Crystal  Space group  Case  Method  Remark  Result
monoclinic ZrO2  -  V_O, orientation-averaged, oxygen site of coordination number 4, charge state +2, defects at 1E20/cm3, phonon scattering by carriers ignored  r²SCAN + T-matrix and Boltzmann transport  this method missed its lab check on dopants that give free carriers; the defect's scattering is probably a little low; the host's anharmonic force constants fit less well than usual; a lower structure may have been missed; this charge state may not be the stable one  k_L (T = 200 K) 13.0 W/mK; k_L (T = 400 K) 7.01 W/mK; k_L (T = 600 K) 5.04 W/mK
Si–H bond cleavage in SiH3-H by HF2⁻ in aqueous solution  -  3 additional explicit water molecules, 1 M etchant, associative mechanism  LC-ωPBE-D3(BJ)/SMD//B3LYP-D4  this method missed its lab check  Gibbs free energy of association of the separated reactants into the reactant complex at 25 °C 25.1 kJ mol⁻¹; free energy of activation from the separated reactants to the first transition state at 25 °C (Si–F bond formation with 2 hydrogen transfers) 71.1 kJ mol⁻¹; free energy of the adduct intermediate relative to the isolated reactants at 25 °C 66.7 kJ mol⁻¹; G(TS2) − G(separated reactants) for the Si–H bond-breaking and H-transfer step at 25 °C 72.5 kJ mol⁻¹; ΔG_PC relative to isolated reactants (T = 25 °C) -55.7 kJ mol⁻¹
CHCH2CH2C adsorbed on the Ir (111) facet  -  -  optB88-vdW//rev-vdW-DF2  the same calculation in rev-vdW-DF2 missed its lab check  E_f (vs. CH4(g), H2(g)) 2.88 eV
Cl substituting for Co at the Σ3 (112)[1-10] symmetric tilt grain boundary in fluorite CoSi2  -  segregant areal density 0.96 nm^-2  DFT-PBEsol  not checked against measurements  ΔE_seg, most stable site, referenced to the like site in bulk CoSi2 (negative for binding) -0.61 eV
neutral H loss channel in DEA to gaseous NH2F leaving NHF⁻ as a loosely bound complex  -  -  CCSD(T)//ωB97X-D3(BJ)  not checked against measurements  thermochemical threshold E_th(0 K) 2.52 eV
Ti on Mo's site beside a vacancy of S in free-standing monolayer 2H-MoS2  -  -  hybrid DFT (HSE06)  not checked against measurements  formation energy when neutral (from hcp Ti, bcc Mo and α-S) 2.34 eV
HNEtMe adsorbed on Si(100)-(2×1), with one OH and one H on each dimer, and every OH on the same side of the row  -  associative (non-dissociative) adsorption at 0.85 nm⁻²  r²SCAN+rVV10  -  substrate deformation energy E_def,sub 0.25 eV; ΔE_def of the adsorbate 0.01 eV; adsorbate-surface interaction energy E_int at the adsorbed geometry -1.16 eV; E_ads,nl (nonlocal dispersion part of the adsorption energy) -0.23 eV
hydroxylated wurtzite ZnO(0001), with 5.6 bridging OH per nm²  -  reaction OH* + EtSH → SEt* + H2O (surface group's replacement), 1.08 nm² cell  r²SCAN+rVV10  the polar slab has an unscreened field; the product isn't quite the equation's  r(Zn-S), bond formed, in the product geometry 2.44 Å; r(H-O), bond formed, in the product geometry 0.96 Å
amorphous In-Ga-Zn oxide (In:Ga:Zn = 3:2:1)  -  Ga atom (bonded to 5 O; 3.49 Å from the defect) at an O vacancy (charge +2; the missing O was bonded to 2 In and 2 Ga; nearest metals In at 2.2 Å, Ga at 2.2 Å, Ga at 2.3 Å, In at 2.4 Å and In at 3.0 Å)  DFT (r2SCAN)  not checked against measurements; a learned potential made the glass; includes a lasting rearrangement of the glass; without the cell's charged background, about 0.2 eV higher per unit of positive charge; with the core hole its sign may differ  initial-state gallium 1s core-electron binding energy minus its mean value in the film without defects -0.03 eV; ΔE_B(Ga 1s, initial state) with respect to the same site in the defect-free cell 0.14 eV
gas-phase dissociative ionization e⁻ + LaEtCl2 → LaCl2⁺ + C2H5 + 2 e⁻  -  -  CCSD(T)//ωB97X-D3(BJ)  not checked against measurements  thermochemical threshold E_th(0 K) 8.67 eV
bare Mo(110) surface  -  Ga atom (in C4H10Ga; bonded to 2 C, and to 4 Mo of the surface) of reacted GaEt3 (split into C4H10Ga (on Mo) and C2H5 (on Mo)), θ = 0.89 nm⁻²  PBEsol ΔSCF on r²SCAN+rVV10 geometries  its lab check passed, but had no case like this; its calibration, in a metal, may not carry over; other products may be lower  Ga 2p3/2 XPS peak position on a Fermi-referenced binding-energy scale calibrated with one measured line 1116.00 eV
gas-phase reaction BH2I → BH + HI  -  -  transition-state theory on r²SCAN-D4//PBE0-D3(BJ)  not checked against measurements; the saddle lies below the separated products; the program warned about an electronic state  decadic logarithm of k∞ in s⁻¹ at a temperature of 200 °C -31.6; decadic logarithm of k∞ in s⁻¹ at a temperature of 300 °C -23.2; decadic logarithm of k∞ in s⁻¹ at a temperature of 400 °C -17.5
interstitial fluorine in low-density amorphous InGaZnO4 (5.24 g/cm³)  -  site occupied as fluoride at defect charge -1, F bound 1.96 Å from Zn and 2.17 Å from In, electron chemical potential at the CBM, ½F2 reference state  HISS  a learned potential made the glass; not checked against measurements; one site in one model  formation energy of the defect in the -1 charge state -3.95 eV
3C-GaP  -  Cu atom occupying a Ga lattice site, most stable configuration of each charge state  DD-r²SCAN  not checked against measurements  double acceptor level (-/2-) above E_v 0.87 eV; pressure coefficient of ε(-1/-2) − E_V 1 meV/GPa; pressure coefficient of E_C − ε(-1/-2) -19 meV/GPa
gas-phase dissociative ionization e⁻ + SnEtCl → SnCl⁺ + C2H5 + 2 e⁻  -  -  CCSD(T)//ωB97X-D3(BJ)  not checked against measurements  thermochemical threshold E_th(0 K) 9.36 eV
TiAlN2  I41/amd  Sn migration by the vacancy mechanism, an ordered alloy, on N's site, paired with a vacancy of N  RPBE on r²SCAN geometries  the same calculation in r2SCAN missed its lab check; diffusion in real samples may be far faster  E_a for diffusion, equilibrium c_v, vs. N2 4.97 eV
amorphous oxide with a metal composition of In:Ga:Zn = 1:3:2  -  O atom (bonded to 1 In and 2 Ga at 1.83 to 2.26 Å), defect-free quenched configuration #7  DFT (r2SCAN)  such values missed their lab check; a learned potential made the glass  ¹⁷O quadrupolar coupling constant C_Q 5.59 MHz; electric-field-gradient (EFG) asymmetry η 0.80
Cu2As  P4/nmm  -  RPBE  not checked against measurements  EPC constant λ 0.500; λ_tr along the a axis 0.556; λ_tr along the c axis 0.483; logarithmic mean phonon energy, ω_log 9.68 meV
amorphous In-Ga-Zn oxide (In:Ga:Zn = 1:4:1)  -  O atom (bonded to 3 Ga; 3.59 Å from the defect) at interstitial H (charge -1; as H on metal; nearest metals Ga at 1.6 Å, Ga at 2.2 Å, Ga at 3.2 Å, Ga at 3.3 Å and In at 3.4 Å)  LAK on r²SCAN geometries  such values missed their lab check; a learned potential made the glass; usually not the lowest form at this charge; includes a lasting rearrangement of the glass  ¹⁷O quadrupolar coupling constant C_Q 4.08 MHz
Ni(CH2CHCH2)(a) → Ni(CH2CHCH)(a) + H(a) on NiAl(110)-Al/Ni  -  -  optB88-vdW//rev-vdW-DF2  this method puts whole depositions too far uphill  Δ_rE for separately adsorbed species 0.65 eV
(111) superlattice composed of the perovskites SrTiO3 and BaTiO3  -  cation planes per layer: 1/1, stress: 0, space group: R3m, axes: pseudocubic, a ≤ b ≤ c  r²SCAN+rVV10  this method missed its lab check; the cell is polar, so this may be a frozen ferroelectric's response; omits the quantum motion that keeps real SrTiO3 non-polar  soft phonon frequency for polarization along a 111 1/cm; frequency of the soft mode polarized along b 111 1/cm; soft-mode frequency ω_s in the c direction 111 1/cm; Δε_soft/ε_ion along a 0.18; fractional soft-mode contribution to ε_ion along b 0.18; soft-mode fraction of the ionic dielectric constant along c 0.18
a-HfO2 with an OH site density of 6.7 sites/nm²  -  inhibitor layer of 1,2-ethanedithiol (bound by ethanedithiol + OH* → C2H5S2* + H2O), A = 1.19 nm² per cell  optB88-vdW//r²SCAN+rVV10  r2SCAN+rVV10 missed its lab check on layers' densities and losses; one patch of a glass that a learned potential made; the full layer is unfavourable at 200 °C and 100 Pa  mean reaction energy of the molecules added between 2.5 and 3.3 per nm² 0.12 eV; mean reaction energy of the molecules added between 3.3 and 4.2 per nm² 0.72 eV
graphite(0001)  -  one impact of a neutral 42 eV Ar atom, incident along the normal, aimed at a point 0.1 Å from the highest C atom, on a line that passes 0.10 Å from C at the top and 1.36 Å from C at the top, slab at 0 K  r²SCAN molecular dynamics  not checked against measurements; one trajectory, not a mean  reflected Ar kinetic energy 9.05 eV; E_f/E_i of the scattered Ar 21.5 %; angle of reflection θ_r of Ar relative to the normal 1 °; angle between the incoming and outgoing velocity vectors of the reflected argon 179 °
interstitial H in a TiN(001)/m-ZrO2(010)/TiN(001) stack with an excess of 5.5 O per nm²  -  inside the monoclinic ZrO2 film, 4.5 Å off the outer plane of electrode atoms at interface no. 1, 9.2×10¹³ defects per square centimeter  hybrid DFT (HSE06)  one site in one model; only its sign was checked against measurements  ΔΦ_B,n (> 0 when the effective work function increases) -0.22 eV
polar orthorhombic (Pca21) Hf0.5Zr0.5O2 with Ca on 3.12% of the cation sites and compensating vacancies on 1.56% of the O sites  -  (001) film at +2% biaxial strain, one quasi-random Zr16Hf15CaO63 cell  DFT (r2SCAN)  not checked against measurements  tr(ε^S)/3 (static, relative) 26.5; κ along the surface normal of the film (static, fixed strain) 28.0; tr(ε_∞)/3 4.79; static dielectric constant along the long a axis at fixed strain 21.6; κ along b (static, fixed strain) 30.0; clamped static relative permittivity along the polar axis c 28.0
the reaction SiIOC(CH3)(CHC(CH3)(O))* → acac* + SiI* on Si-terminated PtSi(011) (axes b < a < c)  -  acac: acetylacetonate  r²SCAN+rVV10//rev-vdW-DF2  the same calculation in rev-vdW-DF2 missed its lab check; a much lower path may exist  forward activation barrier from the adsorbed reactant 1.94 eV
InSb  F-43m  in tension along [111], other stresses relaxed  DFT (r2SCAN)  -  deformation energy ΔE at 15% strain in tension 148.9 meV per atom; deformation energy ΔE at 17.5% strain in tension 191.3 meV per atom; deformation energy ΔE at 18.8% strain in tension 212.4 meV per atom; deformation energy ΔE at 20% strain in tension 232.7 meV per atom
O vacancy with added F near the interface of SiO2 on the polar faces of 4H-SiC  -  depth 0.9 Å from interface 1 into amorphous SiO2, 4H-SiC Si face (0001)  HISS  one site in one model; shallow levels aren't counted; the passivant doesn't stay bonded at the defect  stable charge state at the VBM of 4H-SiC 1 e; defect charge state with the Fermi level at the conduction band edge of 4H-SiC -1 e
one Fe atom on free-standing monolayer h-BN with a single B vacancy whose 3 rim atoms are replaced by O  -  at its landing site  r²SCAN+rVV10  -  Q_B(Fe) 0.11 e; local magnetic moment on the Fe atom from Hirshfeld partitioning 3.90 Bohr magnetons; net magnetic moment (spin) 4 Bohr magnetons; distance of closest approach between Fe and O atoms 2.34 Å
HCl adsorbed on Ni/Si-terminated NiSi(111) precovered with 3.5 Cl per nm²  -  1.16 nm² cell  rev-vdW-DF2  -  adsorbate Cl–H bond length 1.31 Å
adlayer of iPr-amd on Co(0001)  -  1.33 nm² cell, iPr-amd: N,N'-diisopropylacetamidinate  RPBE//rev-vdW-DF2  not checked against measurements  ΔE_f per adsorbate at θ = 0.8 nm⁻² (ref. CH4(g), NH3(g), H2(g)) 9.09 eV; ΔE_f per adsorbate at θ = 1.5 nm⁻² (ref. CH4(g), NH3(g), H2(g)) 9.55 eV; ΔE_f per adsorbate at θ = 2.3 nm⁻² (ref. CH4(g), NH3(g), H2(g)) 10.94 eV
amorphous oxide with a metal composition of In:Ga:Zn = 3:1:2  -  Zn atom (bonded to 5 O at 1.99 to 2.39 Å), defect-free quenched configuration #5  r²SCAN with semicore states  such values missed their lab check; a learned potential made the glass; the sign means little, as η is near 1  C_Q(⁶⁷Zn) 18.5 MHz